Calculated properties

GGA-PBEsol gives Fe8Co6MnNi (Fmmm) a density of electronic states g(E) within roughly 0.4 eV on either side of the Fermi level of 0.960 states/eV per atom, a degree of spin polarisation around EF of -39.18 %, a highest spin magnetic moment among all atomic sites of 2.726 μB and an enthalpy of mixing ΔH_mix from the Pmmm end members Fe4Co3Ni and Fe4Co3Mn of 1.954 meV/atom.
r²SCAN predicts that a slab model of the (11-20) surface of Zr3O (approximately 11 Å thick) has a theoretical energy band gap of 0.00 eV.
GGA-PBEsol predicts that a slab model of the (001) surface of ScZnIn2 (film thickness ca. 7 Å, {0001} surface in the underlying hexagonal setting) (remark: doubtful) has a density of electronic states g(E) within roughly 0.2 eV on either side of the Fermi level of 0.679 states/eV per atom.
GGA-PBEsol gives La2Pt2SiGe3 (Amm2) a density of electronic states g(E) within roughly 0.4 eV on either side of the Fermi level of 0.388 states/eV per atom, a G_Hill of 50.21 GPa, an isotropic Young's modulus in the Voigt–Reuss–Hill (VRH) scheme of 131.2 GPa, a maximum zone-centre phonon frequency ω_max of the modelled cell of 356.9 1/cm, an enthalpy of mixing ΔH_mix from the Cmcm end members LaPtGe2 and LaPtSi2 of 25.16 meV/atom and a ν (Hill average) of 0.306.